In the lab, MgGeO3 (phase not stated) shows a formation enthalpy of -1208.3 kJ/mol (298 K). We ran HSE06 on post-perovskite MgGeO3 (Cmcm) and found that its formation energy from the elements is -2.1 eV per atom.